Computed values

Crystal, Space group, Case, Functional, Remark, Substitution energy E_sub [eV]
Zr4CuAs, P4/mcc, "Li replacing Cu (Li(Cu)), 1-in-4 replacement", GAM, doubtful: it includes the strain energy of another functional's geometry, 1.08
TaP, I41md, "As replacing P (As(P)), 1-in-18 replacement", r2SCAN-L, doubtful: it includes the strain energy of another functional's geometry, 0.88
Ga4Al2P3As3, Pm, "Sn substituting for Al (next to 2 As and 2 P), 1 in 4", HSE06, doubtful: it includes the strain energy of another functional's geometry, 2.34
CoSn2, I4/mcm, "Cr replacing Co (Cr(Co)), 1-in-8 replacement", HSE06, "doubtful: the cells may be in different spin or electronic states, so their differences needn't come from the stated change", -3.34
β-CuCNS, P63mc, "Bi replacing S (Bi(S)), 1-in-8 replacement", PBEsol, -, 2.28
tungstenite (WS2), P63/mmc, "Rh replacing W (Rh(W)), 1-in-8 replacement", MS0, doubtful: it includes the strain energy of another functional's geometry, 3.98
Rh7Ga, Fm-3m, "Sn replacing Ga (Sn(Ga)), 1-in-4 replacement", HSE06, -, 0.28
ordered YSc1.5In0.5N3, P2/m, "As replacing N (As(N)) (next to 4 Sc and 2 Y), 1-in-12 replacement", HSE06, doubtful: it includes the strain energy of another functional's geometry, 3.41
NbAgIn2, P4/mmm, "Li replacing Ag (Li(Ag)), 1-in-8 replacement", HSE06, doubtful: it includes the strain energy of another functional's geometry, -0.35
Ba3Fe2SnO9, P4/mmm, "Zn replacing Fe (Zn(Fe)), 1-in-4 replacement", r2SCAN, -, 1.33
Cu3PSe4, I-42m, "Ge replacing P (Ge(P)), 1-in-4 replacement", r2SCAN, -, -0.86
ordered Mg0.25Hg0.25Zn0.5Se, Cm, "Ga replacing Hg (Ga(Hg)), 1-in-4 replacement", HSE06, -, 0.31
CsHS, I4/m, "Sb replacing S (Sb(S)), 1-in-8 replacement", MACE-MPA-0 (machine-learned potential), -, 2.45
Sc10Ge3Te3, P31m, "Al substituting for Ge, 1 in 9", PET-OMAD-S (machine-learned potential), -, 1.23
NbMo2CrN4, P3m1, "B replacing N (B(N)) (next to 6 Mo), 1-in-16 replacement", LDA, doubtful: it includes the strain energy of another functional's geometry, 1.00
linzhiite (FeSi2), -, "As replacing Si (As(Si)), 1-in-16 replacement", LDA, doubtful: it includes the strain energy of another functional's geometry, 1.26
skutterudite IrAs3, -, "Os replacing Ir (Os(Ir)), 1-in-8 replacement", LDA, doubtful: it includes the strain energy of another functional's geometry, 1.27
BaCu2InS4, I-42m, "Ga replacing In (Ga(In)), 1-in-4 replacement", PBEsol, -, -0.41
K2BaSnI6, R3, "Cs substituting for K (site 1 of 2), 1 in 6", r2SCAN, -, -0.16
ordered Ga0.75Al0.25P0.5Sb0.5, C2, "Se replacing P (Se(P)), 1-in-8 replacement", PBEsol, doubtful, 0.44
ordered Hf0.5Zr0.5Zn, P4/mmm, "Na replacing Zr (Na(Zr)), 1-in-8 replacement", HSE06, doubtful: it includes the strain energy of another functional's geometry, 1.69
GeSiC3, Cm, "Sn replacing C (Sn(C)) (site 6 of 6), 1-in-18 replacement", rSCAN, doubtful: it includes the strain energy of another functional's geometry, 0.54
ordered Cd0.2Hg0.4Zn0.4Te, P1, "Sn replacing Zn (Sn(Zn)) (site 2 of 2), 1-in-6 replacement", PBEsol, -, 0.90
ordered In0.625Ga0.375Te0.25Se0.75, P1, "Sn replacing In (Sn(In)) (site 1 of 5), 1-in-10 replacement", PET-OMAD-S+D3(BJ) (machine-learned potential), -, 0.57
TiIrAl5, P4/mmm, "Ru replacing Ir (Ru(Ir)), 1-in-4 replacement", HSE06, -, 0.61
RuCoCuAl, F-43m, "Ni replacing Ru (Ni(Ru)), 1-in-8 replacement", AM05, doubtful: it includes the strain energy of another functional's geometry, -0.83
LaPd2Ga, R-3m, "In substituting for Ga, 1 in 8", HSE06, -, 0.26
Ge3SiC, Cm, "P replacing C (P(C)) (next to 3 Ge and 1 Si), 1-in-6 replacement", BLYP, doubtful: it includes the strain energy of another functional's geometry, -1.28
stannite Cu2HgSnS4, -, "Pb replacing Sn (Pb(Sn)), 1-in-4 replacement", LDA, doubtful: it includes the strain energy of another functional's geometry, 0.87
Nb6VAl, Pm-3, "Hf replacing vanadium (Hf(V)), 1-in-4 replacement", r2SCAN+rVV10, -, 0.19
LuAlO3, Imma, "In replacing Al (In(Al)), 1-in-8 replacement", LDA, doubtful: it includes the strain energy of another functional's geometry, 5.70
Mo4Cr3, Cmmm, "W replacing Mo (W(Mo)) (14-fold site), 1-in-16 replacement", PET-OMat-S (machine-learned potential), -, 0.03